r2SCAN on HSE06 geometries gives a Mn dopant on a Ga site paired with a missing N atom in α-gallium mononitride (q = -1, S = 2, approximate C1 symmetry) (remark: may be spin-contaminated) a net spin on all the Ga atoms of -0.20 electrons, a net spin on all the Mn atoms of 4.12 electrons and a net spin on all the N atoms of 0.08 electrons.